DFT results

Q: What does r2SCAN meta-GGA give for cubic LaYInGa (F-43m)?
A: The mean atomic volume is 26.8 A^3/atom.